Calculated properties

1. La6Mg5Zn intermetallic (space group Cmmm, orthorhombic): r2SCAN meta-GGA ε_2^inter(3 eV) 9.1, ε_2^inter(5 eV) 5.1
2. Sr3Pt7Ga2 intermetallic (space group R-3m, rhombohedral): r2SCAN meta-GGA ε_2^inter(3 eV) 9.2, ε_2^inter(5 eV) 4.7
3. Pd2TeSe3 (space group C2/m): r²SCAN+rVV10 ε_2^inter(0.5 eV) 67, ε_2^inter(0.75 eV) 60, ε_2^inter(1 eV) 51, ε_2^inter(1.25 eV) 42, ε_2^inter(1.5 eV) 36, ε_2^inter(2 eV) 27
4. YMgNi4 intermetallic (space group F-43m, cubic): r2SCAN meta-GGA ε_2^inter(0.5 eV) 73, ε_2^inter(0.75 eV) 79, ε_2^inter(1 eV) 45, ε_2^inter(1.25 eV) 36, ε_2^inter(1.5 eV) 32, ε_2^inter(2 eV) 15
5. Sc2NiSn intermetallic (space group P21/m, monoclinic): r2SCAN meta-GGA ε_2^inter(0.5 eV) 33, ε_2^inter(0.75 eV) 36, ε_2^inter(1 eV) 47, ε_2^inter(1.25 eV) 30, ε_2^inter(1.5 eV) 23, ε_2^inter(2 eV) 16
6. CaRh4Sb12 (calcium rhodium antimonide) (space group Im-3, cubic): r2SCAN meta-GGA ε_2^inter(3 eV) 23, ε_2^inter(5 eV) 8.1
7. ZrRh2Zn intermetallic (space group Fm-3m, cubic): r2SCAN meta-GGA ε_2^inter(3 eV) 14, ε_2^inter(5 eV) 13
8. Ba3Au2Ga4 intermetallic (space group C2/m, monoclinic): r2SCAN meta-GGA ε_2^inter(3 eV) 6.6, ε_2^inter(5 eV) 6.5
9. MgNi2Bi4 intermetallic (space group Cmcm, orthorhombic): r²SCAN+rVV10 ε_2^inter(0.5 eV) 59, ε_2^inter(0.75 eV) 37, ε_2^inter(1 eV) 27, ε_2^inter(1.25 eV) 24, ε_2^inter(1.5 eV) 25, ε_2^inter(2 eV) 19
10. La8RhIn2 intermetallic (space group C2/m, monoclinic): r2SCAN meta-GGA ε_2^inter(3 eV) 11, ε_2^inter(5 eV) 5.4
11. Ba2AgZn5 intermetallic (space group Cmcm, orthorhombic): r2SCAN meta-GGA ε_2^inter(3 eV) 8.8, ε_2^inter(5 eV) 3.4
12. GdPdPtIn intermetallic (space group P63mc, hexagonal): r2SCAN meta-GGA ε_2^inter(0.5 eV) 93, ε_2^inter(0.75 eV) 48, ε_2^inter(1 eV) 26, ε_2^inter(1.25 eV) 19, ε_2^inter(1.5 eV) 12, ε_2^inter(2 eV) 8.8
13. YbCrMnP2 (ytterbium chromium manganese phosphide) (space group I-4m2, tetragonal): r2SCAN meta-GGA ε_2^inter(3 eV) 14, ε_2^inter(5 eV) 8.3
14. AgAu4In intermetallic (space group C2/m, monoclinic): r2SCAN meta-GGA ε_2^inter(0.5 eV) 98, ε_2^inter(0.75 eV) 37, ε_2^inter(1 eV) 20, ε_2^inter(1.25 eV) 11, ε_2^inter(1.5 eV) 8.1, ε_2^inter(2 eV) 7.5
15. LaPdSn (space group P-62m): r2SCAN meta-GGA ε_2^inter(3 eV) 13, ε_2^inter(5 eV) 8.7
16. LaRh2GaSi (lanthanum rhodium gallium silicide) (space group P4/nmm, tetragonal): r2SCAN meta-GGA ε_2^inter(0.5 eV) 54, ε_2^inter(0.75 eV) 45, ε_2^inter(1 eV) 32, ε_2^inter(1.25 eV) 26, ε_2^inter(1.5 eV) 20, ε_2^inter(2 eV) 15
17. Rb5Au2Te (space group I4/mcm): r2SCAN meta-GGA ε_2^inter(3 eV) 5.5, ε_2^inter(5 eV) 2.7
18. V4W4Mo3 intermetallic (space group I4/mmm, tetragonal): r2SCAN meta-GGA ε_2^inter(0.5 eV) 61, ε_2^inter(0.75 eV) 44, ε_2^inter(1 eV) 39, ε_2^inter(1.25 eV) 37, ε_2^inter(1.5 eV) 32, ε_2^inter(2 eV) 24
19. CaRh3Si2 (calcium rhodium silicide) (space group Imma, orthorhombic): r2SCAN meta-GGA ε_2^inter(0.5 eV) 30, ε_2^inter(0.75 eV) 20, ε_2^inter(1 eV) 26, ε_2^inter(1.25 eV) 21, ε_2^inter(1.5 eV) 24, ε_2^inter(2 eV) 15
20. NiRh6Pt intermetallic (space group P4/mmm, tetragonal): r2SCAN meta-GGA ε_2^inter(3 eV) 16, ε_2^inter(5 eV) 4.3
21. Sr2Rh2Cd (space group Immm): r2SCAN meta-GGA ε_2^inter(0.5 eV) 32, ε_2^inter(0.75 eV) 23, ε_2^inter(1 eV) 19, ε_2^inter(1.25 eV) 17, ε_2^inter(1.5 eV) 20, ε_2^inter(2 eV) 13
22. Sc2NiPt2Zn intermetallic (space group Ibam, orthorhombic): r2SCAN meta-GGA ε_2^inter(3 eV) 12, ε_2^inter(5 eV) 8.6
23. YLaSbO2 (space group I4mm, tetragonal): r2SCAN meta-GGA ε_2^inter(3 eV) 1.4, ε_2^inter(5 eV) 5.5
24. Ba3In2Ga3 (space group P63/mmc): r2SCAN meta-GGA ε_2^inter(0.5 eV) 30, ε_2^inter(0.75 eV) 19, ε_2^inter(1 eV) 20, ε_2^inter(1.25 eV) 28, ε_2^inter(1.5 eV) 22, ε_2^inter(2 eV) 21
25. Hf (hafnium metal) (space group Fmm2, orthorhombic): r2SCAN meta-GGA ε_2^inter(3 eV) 13, ε_2^inter(5 eV) 8.0
26. Mg3Pt4In4 intermetallic (space group Immm, orthorhombic): r2SCAN meta-GGA ε_2^inter(3 eV) 8.9, ε_2^inter(5 eV) 6.0
27. β-Al3Dy: r2SCAN meta-GGA ε_2^inter(0.5 eV) 67, ε_2^inter(0.75 eV) 46, ε_2^inter(1 eV) 39, ε_2^inter(1.25 eV) 32, ε_2^inter(1.5 eV) 31, ε_2^inter(2 eV) 32
28. Ca3YPd8 intermetallic (space group R3m, rhombohedral): r2SCAN meta-GGA ε_2^inter(3 eV) 11, ε_2^inter(5 eV) 5.2
29. CoCu intermetallic (space group R-3m, rhombohedral): r2SCAN meta-GGA ε_2^inter(3 eV) 11, ε_2^inter(5 eV) 4.7
30. TaNb4Sn intermetallic (space group C2/m, monoclinic): r2SCAN meta-GGA ε_2^inter(3 eV) 19, ε_2^inter(5 eV) 15
31. SrMgZnIn2 (space group I4mm): r2SCAN meta-GGA ε_2^inter(3 eV) 13, ε_2^inter(5 eV) 3.1
32. PtCa2Ge2Si (space group Fmmm, orthorhombic): r2SCAN meta-GGA ε_2^inter(3 eV) 12, ε_2^inter(5 eV) 6.2